{"formula": "tetragonal MnGe₂", "sg": "I4/mcm", "case": "single gallium impurity atom", "xc": "DFT (r2SCAN)", "solution enthalpy ΔH_sol of gallium [eV]": -0.14, "enthalpy of solution of Ga at saturation [eV]": 0.02, "lattice volume change per dissolved gallium atom [Å³]": 1.0, "solution enthalpy difference (at saturation minus from the element) [eV]": 0.16}
{"formula": "tetragonal MnCoGe₄", "sg": "I4/m", "case": "single gallium impurity atom", "xc": "DFT (r2SCAN)", "solution enthalpy ΔH_sol of gallium [eV]": -0.43, "enthalpy of solution of Ga at saturation [eV]": -0.31, "lattice volume change per dissolved gallium atom [Å³]": -0.6, "solution enthalpy difference (at saturation minus from the element) [eV]": 0.12}